First-principles data

1. Rb2CaF2I2 (I4/mmm, No. 139): PBEsol+D3 elastic constant C13 7.53 GPa, elastic constant C33 38.95 GPa, elastic constant C44 10.66 GPa, Hill-averaged Poisson ratio 0.239, speed of sound (longitudinal, polycrystalline) 3.240 km/s, transverse acoustic velocity vT in polycrystalline form 1.898 km/s
2. trifluorophosphine (Ama2, No. 40), +1.5% biaxial strain in (100), no Poisson relaxation: LDA calculated band-gap energy 5.46 eV
3. RbHg2GaTe4 (I222, No. 23), at the lattice parameters of RbHg2InTe4: MGGAC electron band mass 0.27 mₑ
4. C5H4N2O3S2 (P-1, No. 2), at 1.5 GPa: r2SCAN+D3(BJ) lowest ω_opt(Γ) (< 0 if imaginary) 73.03 cm⁻¹
5. cobalt phosphoselenide (P21/c, No. 14), +2.4% isotropic strain within the (100) plane: HSE06 calculated smallest direct gap 1.448 eV, half-trace of the in-plane stress tensor (compression negative) 7.767 GPa
6. antifluorite dirubidium oxide (Fm-3m, No. 225): DSH+SOC calculated band-gap energy 4.36 eV
7. V7Mo2 (C2/m), +2.25% biaxial strain in the (100) plane: BEEF-vdW calculated band-gap energy 0.00 eV
8. C2Cl4N3P (Cmcm), at 2 GPa: GW (G₀W₀@HSE06) calculated band-gap energy 6.15 eV
9. antiperovskite Ca3SnO, -1.5% isotropic strain within the (110) plane: PBEsol elastic strain energy 4.843 meV/atom, half-trace of the in-plane stress tensor (compression negative) -2.288 GPa
10. IrSn (P21/c, No. 14): HSE06 near-Fermi-level density of states (DOS, window half-width ≈ 0.2 eV) 0.088 states/eV per atom
11. MgHg3S2Se2 (R-3m): SevenNet-l3i5 (machine-learned potential) formation energy -0.32 eV atom⁻¹
12. TiAu3 (Pmmn, No. 59): MACE-MPA-0 (machine-learned potential) bulk elastic modulus 147 GPa
13. TiSi3VC5 (P3m1), on the lattice of TiSi3TaC5: r2SCAN mean nearest-neighbor separation 1.939 Å, average V-site bond length (4 nearest neighbors) 1.981 Å
14. InGaAl4N2As4 (C2/m): PET-OMat-S (machine-learned potential) bulk elastic modulus 92 GPa
15. MoRu4Al3 (Cmmm, No. 65): PET-MAD-S 1.6 (machine-learned potential) volume per atom 13.7 Å^3/atom
16. Ag2CdGeTe3S (P1, No. 1), P1 configuration, 50% heteroatomic pairs: HSE06 energy relative to the P1 ordering with 67% unlike pairs 11.67 meV/atom